First-principles data

When an O atom (of a hydroxyl; neighbours In at 2.20 Å (which has 5 O), In at 2.24 Å (6 O), In at 2.35 Å (6 O); H at 0.990 Å; 0.99 Å from the defect) at interstitial H (charge -1; as a hydroxyl; nearest metals In at 2.6 Å, In at 2.7 Å, In at 2.8 Å, In at 2.9 Å and In at 3.0 Å) in In<sub>2</sub>O<sub>3</sub> (amorphous) is calculated with r2SCAN ΔSCF (remark: a learned potential made the glass; metals trap two of the electrons, and in HSE06 such forms are almost never as stable as charge +1; includes a lasting rearrangement of the glass; without the cell's charged background, about 0.2 eV higher per unit of positive charge), the O 1s chemical shift in binding energy, referenced to the average of all O sites in the defect-free film is 1.46 eV.
We ran RPBE ΔSCF on r2SCAN+rVV10 geometries on an O atom (bonded to C and Hf, and to W of the surface; one of 3 alike) of intact adsorbed Hf(OMe)4 on pristine tungsten (110) substrate (θ = 0.88 nm⁻²) (remark: not checked against measurements) and found that its core-level O 1s binding-energy shift (relative to O bonded to C and Hf in gaseous Hf(OMe)4, after adding the adsorbate-free surface's work function) is -0.39 eV.
We ran HSE06 ΔSCF on r2SCAN geometries on the (Al<sub>Hf</sub> + Al<sub>Hf</sub>) complex in HZO (HfZrO<sub>4</sub>) in Pc (polar orthorhombic phase, Hf and Zr in alternate (001) planes, charge -2, atom: O with 1 Al at 1.85 Å and 2 Zr at 2.01 to 2.15 Å, 1.9 Å from the defect) (remark: such values missed their lab check) and found that its O 1s BE shift referenced to the same crystallographic site in the pristine host is -1.19 eV and its O 1s binding energy minus its site-averaged value in the defect-free lattice is -0.94 eV.
We ran PBEsol ΔSCF on r2SCAN geometries on a S<sub>O</sub> center in IGZO (InGaZnO<sub>4</sub>) in P2/m (Ga and Zn ordered in rows, charge 0, on the O site with 1 Ga at 1.94 Å and 3 In at 2.21 to 2.23 Å, atom: O with 2 Ga at 1.92 to 1.93 Å and 2 Zn at 2.03 Å, 4.2 Å from the defect) (remark: such values missed their lab check) and found that its O 1s BE shift referenced to the same crystallographic site in the pristine host is 0.26 eV and its O 1s binding energy minus its site-averaged value in the defect-free lattice is 0.35 eV.